Simulation summary

| formula | case | theory | remark | ¹⁷O NMR quadrupolar coupling parameter C_Q [MHz] |
|---|---|---|---|---|
| low-density a-InGaZnO4 (ρ = 4.75 g/cm³) | O atom (bonded to 1 In and 2 Ga at 1.89 to 2.12 Å), quenched structure 5, no defects | r2SCAN with semicore states | such values missed their lab check; a learned potential made the glass | 4.96 |